Simulation summary

We ran HSE06 (VASP, on relaxed structures, hybrid on mesh: True) on Si migration along the Si⁰–Si²⁺–O path at the Si(001)/SiO₂ interface (model A, entry 20, Si–Si = 2.36 Å, ∠Si–O–Si = 139°) and found that its formation energy relative to the atom in crystalline Si is 4.15 eV.